DFT results

| Crystal | Method | Remark | E_b of the adatom relative to the free atom (negative = bound) [eV] |
|---|---|---|---|
| a single Cu adatom on Cu(111) with Cr in a quarter of its top layer | DFT-PBEsol | the same calculation in r2SCAN+rVV10 missed its lab check on metal adatoms; the added element's arrangement is assumed | -3.246 |
| single Mo adatom on Ru(0001) covered by one pseudomorphic Pd layer | r2SCAN+rVV10 | this method missed its lab check on metal adatoms; functionals disagree on its spin; the added element's arrangement is assumed | -2.853 |